{"compound": "Nb3SiN", "space_group": "Cmcm", "method": "r2SCAN+rVV10+SOC", "N(E) within ~0.2 eV of E_F [states/eV per atom]": 0.392}
{"compound": "SnTe5", "space_group": "P2/m", "system": "(100) surface, 11.0 Å film", "method": "LDA", "N(E) within ~0.2 eV of E_F [states/eV per atom]": 0.701}
{"compound": "GeIn2MgN4", "space_group": "I-42m, No. 121", "system": "Cu substitutional on Mg, 1 of 5 replaced", "method": "LDA", "remark": "doubtful: the run may have ended in a false, metastable or unconverged electronic or spin state", "M_tot per cell [μ_B]": 0.000, "maximum local spin moment [μ_B]": 0.000}
{"compound": "BaPdSeS", "space_group": "P21/m", "method": "MS2", "remark": "doubtful: it includes the strain energy of another functional's geometry", "mixing enthalpy with respect to Cmcm BaPdS2 and Cmcm BaPdSe2 [meV per atom]": 4.969}